DFT results

[the DFT code (rVV10)] Hf in siliceous CHA zeolite containing 0 Ge: −ΔE_ads(H₂O) = 87.2 kJ mol⁻¹, mass per unit volume = 1.75 g/cm³, pore limiting diameter = 3.5 angstrom